DFT results

* AgNO$_3$ (space group R$\bar{3}$c), applied [0001]–[11$\bar{2}$0] shear of +4.5%: r2SCAN strain energy E$_s$ 0.932 meV atom⁻¹, τ 0.507 GPa
* Sc-Rh-Au compound ScRhAu$_2$ (space group P4/mmm), -3% strain applied along the [110] axis: LDA (remark: doubtful) strain energy E$_s$ 9.965 meV atom⁻¹
* tin silicide SnSi$_2$ (space group P3m1), +3.6% biaxial strain parallel to (0001): PBEsol strain energy E$_s$ 26.77 meV atom⁻¹, average in-plane stress (tensile positive) 4.774 GPa
* Al2PSb (space group R3m), -4.5% biaxial strain in the (10-10) plane, other dimensions held: r²SCAN+rVV10 strain energy E$_s$ 58.91 meV atom⁻¹, average in-plane stress (tensile positive) -9.287 GPa